DFT results

WMoTe4 [Cm], sheet, 3 layers; BLYP (remark: doubtful); IP: 4.43 eV